Simulation summary

| crystal | symmetry | system | method | remark | result |
|---|---|---|---|---|---|
| KDP-type H6AsNO4 | - | point defect S_N, 1 in 4 | HSE | - | cell spin magnetic moment 1 Bohr magnetons |
| A-site-ordered perovskite CaCu3Mn4O12 | - | point defect Fe_Mn, 12.5% Fe | r²SCAN+rVV10 | - | cell spin magnetic moment 31 Bohr magnetons; maximum site-projected spin moment 3.778 Bohr magnetons |
| InGa7Se6S2 | P3m1 | point defect Zn_In, 1 in 4 | rVV10 | doubtful: the moment doesn't fit the electron count, so bands are partly filled on this k-mesh | cell spin magnetic moment 0.695 Bohr magnetons; maximum site-projected spin moment 0.046 Bohr magnetons |
| SiO2 | Ibam | point defect Fe_Si (site 2 of 2), 1 in 12 | r²SCAN+rVV10 | - | cell spin magnetic moment 4 Bohr magnetons; maximum site-projected spin moment 3.118 Bohr magnetons |